First-principles data

Within r²SCAN+rVV10, the reaction Si2Cl6(g) → Si2Cl5* + Cl* (dissociative adsorption; Si2Cl5 goes to the Si rest atom and Cl to the Si adatom) at an adatom and the nearest rest atom (bare Si and bare Si) on adatom-reconstructed clean Si(111)-2×2 (1.54 nm² cell) (remark: not checked against measurements) is found to have an adsorption energy before reaction (negative if bound) of -0.51 eV and a reaction energy ΔE, separated reactants → product of -2.43 eV.

The etch step (*O)2SiF2 + H(g) → (*O)SiF2• + *OH (H• breaking the Si-O back bond, from the O side) on a-SiO2 with a surface fluorine concentration of 4.1 at./nm² (at a site with one Si that starts bonded to F at 1.56, F at 1.58, O at 1.60 and O at 1.61 Å, whose 1.61 Å bond breaks, 1.45 nm² cell) was studied in rev-vdW-DF2//r²SCAN+rVV10 (remark: not checked against measurements; one patch of a glass that a learned potential made; one site of one small amorphous model; the surface is metastable, as it has a lower form), where its reactant adsorption energy (negative if bound) equals -0.03 eV.

The reaction Si2H6(g) + H* → Si2H5* + H2(g) (exchange with a surface group; the molecule's Si atom gives one of its own H atoms to the leaving group, and takes the surface's) at a surface Ge atom on hydrogen-terminated Ge(110) surface (1.36 nm² cell) was studied in rev-vdW-DF2//r²SCAN+rVV10 (remark: not checked against measurements), where its adsorption energy before reaction (negative if bound) equals -0.23 eV, its energy of the separated products relative to the separated reactants equals -0.41 eV, its ΔE_rxn from the separated reactants to the adsorbed products, prior to desorption equals -0.44 eV and its energy of desorption of the gaseous product equals 0.03 eV.

Within HSE06-D3(BJ)//r²SCAN+rVV10, the reaction SiH3Cl(g) → SiH3* + Cl* (dissociative adsorption) at the two atoms of one dimer (bare Si and bare Si) on otherwise H-covered 3C-SiC(001)-2×1 (1.52 nm² cell) (remark: not checked against measurements) is found to have an adsorption energy before reaction (negative if bound) of -0.83 eV and a reaction energy ΔE, separated reactants → product of -3.44 eV.

Within rev-vdW-DF2//r²SCAN+rVV10, the reaction O-H* + Fe(iPr-amd)2 → O-Fe(iPr-amd)* + HiPr-amd (first ligand exchange; iPr-amd = N,N'-diisopropylacetamidinato) on hydroxylated (-111) surface of monoclinic HfO2, bearing 2.3 terminal and 2.3 bridging OH groups per square nanometre (1.31 nm² cell) (remark: not checked against measurements) is found to have an adsorption energy before reaction (negative if bound) of -1.27 eV, an energy of the separated products relative to the separated reactants of -0.78 eV, a reaction energy from separated reactants to separated products, best site found of -0.89 eV, a ΔE_rxn from the separated reactants to the adsorbed products, prior to desorption of -1.67 eV and an energy of desorption of the gaseous product of 0.89 eV.

Within RPBE//r²SCAN+rVV10, the etch step *PH + HCl(g) → Cl (on 2 In) + *PH-H (HCl splitting its H-Cl bond) on InP(100)-(2×2) terminated by P dimers each carrying one H (1.39 nm² cell) (remark: not checked against measurements) is found to have an adsorption energy before reaction (negative if bound) of -0.04 eV and a ΔE_rxn (separated reactants → product) of -0.74 eV.

The reaction Si2H6(g) + H* → Si2H5* + H2(g) (exchange with a surface group; the molecule's Si atom gives one of its own H atoms to the leaving group, and takes the surface's) at a surface Sn atom next to Ge on H-passivated Ge(001)-(2×1) (2.56 nm² cell) was studied in rev-vdW-DF2//r²SCAN+rVV10 (remark: not checked against measurements), where its adsorption energy before reaction (negative if bound) equals -0.32 eV, its energy of the separated products relative to the separated reactants equals -0.57 eV, its ΔE_rxn from the separated reactants to the adsorbed products, prior to desorption equals -0.62 eV and its energy of desorption of the gaseous product equals 0.05 eV.

Within r²SCAN+rVV10, the etch step (*N)2ZrF2 + HCl(g) → (*N)ZrClF2 + *NH (HCl breaking the Zr-N back bond; once the site has reacted with 1 HF; Zr in place of the reacting Si atom; the site also has a dative bond to *NH; the site also has a dative bond to *NH2) on β-phase Si3N4 (0001) surface functionalized with NH2 at 6.0 groups/nm² and NH at 6.0 groups/nm² (1.50 nm² cell) (remark: not checked against measurements; a proton is already shared or passed in the adsorbed state) is found to have a reactant adsorption energy (negative if bound) of -1.21 eV.

Within HSE06-D3(BJ)//r²SCAN+rVV10, the ligand transfer O* + COCl2 → O-COCl* + Cl*, which hands Cl to a top Ti atom (originally bonded to 5 O) on (110) face of rutile TiO2 without adsorbates (1.15 nm² cell) (remark: not checked against measurements; sensitive to the slab's thickness) is found to have an adsorption energy before reaction (negative if bound) of -0.90 eV and a ΔE_rxn (separated reactants → product) of -2.41 eV.

Within r²SCAN+rVV10, the ligand transfer F* + BCl3 → Cl* + BFCl2, which hands Cl to a top Sc atom (originally bonded to 5 F; already with 1 Cl in place of as many F) on ScF3(100) surface at its five-coordinated site (1.62 nm² cell) (remark: not checked against measurements) is found to have an adsorption energy before reaction (negative if bound) of -1.40 eV and a ΔE (separated reactants → separated products, most stable surface structure found) of -0.30 eV.

Within ωB97M-V//r²SCAN+rVV10, the ligand transfer F* + SiHCl3 → Cl* + SiHFCl2, which hands Cl to a top Zn atom (originally bonded to 4 F and 1 O) on fluorinated wurtzite ZnO(10-10) with 11.9 F/nm² (1.34 nm² cell) (remark: not checked against measurements; the surface is metastable, as it has a lower form) is found to have an adsorption energy before reaction (negative if bound) of -0.54 eV.

Within r²SCAN+rVV10, the reaction N2H4(g) → NH2* + NH2* (dissociative adsorption; NH2 goes to the N atom and NH2 to the In atom) at two top atoms that face each other across a trough (bare In and bare N) on unpassivated clean InN(10-10) surface (1.61 nm² cell) (remark: not checked against measurements) is found to have an adsorption energy before reaction (negative if bound) of -1.92 eV and a reaction energy ΔE, separated reactants → product of -2.00 eV.